Computed values

Crystal & Symmetry & Theory & Result \\
\hline
C14H16N2O3S & #7 & r2SCAN+rVV10 shifted to the HSE06 gap & refractive index extrapolated to infinite wavelength 1.84; electronic dielectric constant 3.37; index of refraction at 589 nm 1.96; birefringence Δn at long wavelengths 0.500; refractive-index anisotropy at 589 nm 0.737; direct-transition absorption onset at α = 1 × 10⁴ cm⁻¹ 3.22 eV \\
Na2Lu2B2TeO10 & P21/c & r2SCAN + SOC & valence-band spin splitting Δv 0.00 meV; valence-band spin-splitting strength αv 0.00 eV Å; SOC-induced conduction-band spin splitting 0.00 meV; spin-splitting parameter α of the conduction band 0.00 eV Å \\
LiMnGe2O6 & C2/c & r2SCAN+U & hole band mass in a direction inclined at 8° to [100] 3.8 m_0; mh* along b 5.9 m_0; hole effective mass mh* at 8° from the (001) normal 22 m_0 \\
SrNi2B2 & Cmcm & r²SCAN & Re εr at 633 nm wavelength 14; imaginary part of the dielectric constant at a wavelength of 633 nm 9.1 \\
Y6Mg23As & #225 & r²SCAN & unscreened Drude plasma energy 2.57 eV; lowest plasmon energy 11.44 eV; plasmonic figure of merit −ε′/ε″ at 633 nm 0.47; solar absorptance of an opaque sample 31 %; luminous transmittance of a 10 nm thick film 21 %; average interband ε₂ between 800 and 2500 nm 57 \\
Zn2OSe & #122 & r²SCAN & Zn 3d orbital occupancy per atom 10; zinc 3d band centre (filled states only, valence band top at zero) -5.93 eV; O 2p orbital occupancy per atom 5.4; oxygen 2p band centre (filled states only, valence band top at zero) -3.75 eV; Se 4p orbital occupancy per atom 5.2; selenium 4p band centre (filled states only, valence band top at zero) -2.18 eV \\
CuMn(SeO4)2 & #12 & r2SCAN+U & volume per atom 12.3 A^3/atom \\
NdMgSn & I4/mmm & r²SCAN & CIELAB lightness 72; CIELAB a* (+ red, − green) 1; CIELAB b* (+ yellow, − blue) 0.00; metric chroma C*ab 1 \\
MnVCl4 & #74 & r2SCAN+U & θCW -51 K \\
Cd3BeTe4 & #215 & r2SCAN+rVV10 & compression modulus 46 GPa \\
Ti2Ni2Zn3 & #166 & r²SCAN & volume per atom 13.8 A^3/atom \\
Na2BrCl & R-3m & r²SCAN & electron band mass 0.38 m_0 \\